Calculated properties

r²SCAN predicts that Al3Pd2La5 in Cmcm has a resistivity ρ at 300 K of 252.3 uOhm cm.
In experiments on Pd5B2 (C2/c), the resistivity is 26 μΩ cm (293 K). r²SCAN gives Pd5B2 in C2/c a resistivity ρ at 300 K of 19.2 uOhm cm.
r²SCAN gives SnPd2Ca2 in C2/c a resistivity ρ at 300 K of 42.0 uOhm cm.
GGA-PBEsol predicts that PrMo2Si2C in P4/mmm has a resistivity ρ at 300 K of 41.8 uOhm cm.
GGA-PBEsol predicts that Ti6Si2B in P-62m has a resistivity ρ at 300 K of 29.3 uOhm cm.
r²SCAN gives Sn2CaBa2N2 in P21/m a resistivity ρ at 300 K of 55.6 uOhm cm.
r²SCAN gives Ho2Sc3Se6 in C2/m a resistivity ρ at 300 K of 34.4 uOhm cm.
r²SCAN gives Y3As2Te in P-3m1 a resistivity ρ at 300 K of 19.9 uOhm cm.
r²SCAN predicts that MgPd6Cu2 in P42/mnm has a resistivity ρ at 300 K of 9.1 uOhm cm.
GGA-PBEsol gives Be2Ni in Fddd a resistivity ρ at 300 K of 10.6 uOhm cm.
r²SCAN gives Mo7W5 in P2/m a resistivity ρ at 300 K of 5.8 uOhm cm.
r²SCAN predicts that Pd4Sc5Si6 in Immm has a resistivity ρ at 300 K of 52.8 uOhm cm.
r²SCAN predicts that FeNiAl5 in Cmcm has a resistivity ρ at 300 K of 30.6 uOhm cm.
r²SCAN predicts that CuZr2Ge2 in C2/m has a resistivity ρ at 300 K of 41.0 uOhm cm.
In the lab, LaSi2 (I41/amd) shows a resistivity of 273 μΩ cm (tetragonal, ThSi2 type). GGA-PBEsol gives α-ThSi2-type LaSi2 a resistivity ρ at 300 K of 20.1 uOhm cm.
r²SCAN gives YZrN2 in R-3m a resistivity ρ at 300 K of 13.8 uOhm cm.